Calculated properties

Q: What does binary-encounter-Bethe (BEB) theory on Hartree-Fock orbitals with an ωB97M-V threshold give for gaseous ZnH(OSiMe3) (name: hydrido(trimethylsiloxo)zinc) (remark: not checked against measurements)?
A: The total ionization cross section at an incident electron energy of 70 eV is 16.5 Å², the total ionization cross section at an incident electron energy of 100 eV is 16.2 Å², the total ionization cross section at an incident electron energy of 200 eV is 13.1 Å², the total ionization cross section at an incident electron energy of 500 eV is 7.97 Å² and the total ionization cross section at an incident electron energy of 1000 eV is 4.94 Å².

Task: estimate the binary-encounter-Bethe (BEB) theory on Hartree-Fock orbitals with an ωB97M-V threshold result for gaseous RuI2(CO) (name: carbonyldiiodoruthenium) (remark: not checked against measurements; Hartree-Fock's electronic state may differ from DFT's).
Answer: total ionization cross section at an incident electron energy of 70 eV 16.7 Å², total ionization cross section at an incident electron energy of 100 eV 15.8 Å², total ionization cross section at an incident electron energy of 200 eV 12.2 Å², total ionization cross section at an incident electron energy of 500 eV 7.07 Å² and total ionization cross section at an incident electron energy of 1000 eV 4.27 Å²

Task: estimate the binary-encounter-Bethe (BEB) theory on Hartree-Fock orbitals with an ωB97M-V threshold result for gaseous Mg(NH2)2 (name: diamidomagnesium) (remark: not checked against measurements).
Answer: total ionization cross section at an incident electron energy of 70 eV 8.54 Å², total ionization cross section at an incident electron energy of 100 eV 8.17 Å², total ionization cross section at an incident electron energy of 200 eV 6.35 Å², total ionization cross section at an incident electron energy of 500 eV 3.67 Å² and total ionization cross section at an incident electron energy of 1000 eV 2.21 Å²

Task: estimate the binary-encounter-Bethe (BEB) theory on Hartree-Fock orbitals with an ωB97M-V threshold result for gaseous GaMe3(SMe2) (name: (dimethyl sulfide)trimethylgallium) (remark: not checked against measurements).
Answer: total ionization cross section at an incident electron energy of 70 eV 21.7 Å², total ionization cross section at an incident electron energy of 100 eV 21.0 Å², total ionization cross section at an incident electron energy of 200 eV 16.5 Å², total ionization cross section at an incident electron energy of 500 eV 9.76 Å² and total ionization cross section at an incident electron energy of 1000 eV 5.97 Å²

Task: estimate the binary-encounter-Bethe (BEB) theory on Hartree-Fock orbitals with an ωB97M-V threshold result for gaseous GeEtCl2 (name: dichloro(ethyl)germanium) (remark: not checked against measurements).
Answer: total ionization cross section at an incident electron energy of 70 eV 14.7 Å², total ionization cross section at an incident electron energy of 100 eV 14.1 Å², total ionization cross section at an incident electron energy of 200 eV 10.9 Å², total ionization cross section at an incident electron energy of 500 eV 6.21 Å² and total ionization cross section at an incident electron energy of 1000 eV 3.73 Å²

Q: What does binary-encounter-Bethe (BEB) theory on Hartree-Fock orbitals with an ωB97M-V threshold give for gaseous ZnMe(NHMe) (name: methyl(methylamido)zinc) (remark: not checked against measurements)?
A: The total ionization cross section at an incident electron energy of 70 eV is 11.3 Å², the total ionization cross section at an incident electron energy of 100 eV is 11.1 Å², the total ionization cross section at an incident electron energy of 200 eV is 9.17 Å², the total ionization cross section at an incident electron energy of 500 eV is 5.69 Å² and the total ionization cross section at an incident electron energy of 1000 eV is 3.57 Å².

Q: What does binary-encounter-Bethe (BEB) theory on Hartree-Fock orbitals with an ωB97M-V threshold give for gaseous RhI3 (name: rhodium triiodide) (remark: not checked against measurements; Hartree-Fock's electronic state may differ from DFT's; a ground state's spin is unsure)?
A: The total ionization cross section at an incident electron energy of 70 eV is 19.7 Å², the total ionization cross section at an incident electron energy of 100 eV is 18.3 Å², the total ionization cross section at an incident electron energy of 200 eV is 13.8 Å², the total ionization cross section at an incident electron energy of 500 eV is 7.80 Å² and the total ionization cross section at an incident electron energy of 1000 eV is 4.66 Å².

Q: What does binary-encounter-Bethe (BEB) theory on Hartree-Fock orbitals with an ωB97M-V threshold give for gaseous GaFBr (name: bromofluorogallium) (remark: not checked against measurements)?
A: The total ionization cross section at an incident electron energy of 70 eV is 7.42 Å², the total ionization cross section at an incident electron energy of 100 eV is 7.28 Å², the total ionization cross section at an incident electron energy of 200 eV is 5.99 Å², the total ionization cross section at an incident electron energy of 500 eV is 3.75 Å² and the total ionization cross section at an incident electron energy of 1000 eV is 2.37 Å².